Simulation summary

Rh$_{3}$Y$_{2}$Ge in #194 by DFT-r2SCAN → formation energy from the elements -0.9 eV per atom